Calculated properties

HSE06 predicts that BaSrScO4 (I4mm) has a maximum absolute local magnetic moment on O (atomic-sphere integration) of 0.58 μ_B. r2SCAN predicts that Ti2PdPtCu2In2 (P-4m2) has an EFG Vzz (Pt) of -0.94 ×10²¹ V/m², a Pt quadrupolar asymmetry parameter ηQ of 0.00 and an In quadrupolar asymmetry parameter ηQ of 0.26. r2SCAN+SOC predicts that FePd2Se2 (Ibam) has a magnetocrystalline anisotropy K of 0.11 MJ/m³ and a magnetocrystalline energy of 0.059 meV per magnetic atom. r2SCAN+U gives MnP2O7 (P-1) a one-dimensional rms displacement of Mn atoms at 298 K of 0.060 Å, a one-dimensional rms displacement of P atoms at 298 K of 0.064 Å and a one-dimensional rms displacement of O atoms at 298 K of 0.088 Å.